[HSE12s] WMo2S5Te (space group Cm), sheet, 3 layers (remark: doubtful: the gap is so narrow that the bands may be inverted): me* = 0.42 m_e
[LAK] InCsBr2 (space group C2/c): me* = 0.67 m_e
[LDA] SbSeCl (space group R-3m), sheet, 3 layers: me* = 0.18 m_e
[r2SCAN+D3(BJ)] PtHf2S6 (space group C2/m): me* = 1.16 m_e
[r2SCAN+D3(BJ)-ATM] In2Zn2O5 (space group R3m): me* = 0.19 m_e
[GGA-PBEsol] Hg2CdMgS4 (space group I-42m): me* = 0.10 m_e
[HSE06+D3(BJ)] HfTeSe4 (space group P2/m), sheet, 3 layers: me* = 0.17 m_e
[AM05] Al3GaSbPAs2 (space group Amm2) (remark: doubtful): me* = 0.21 m_e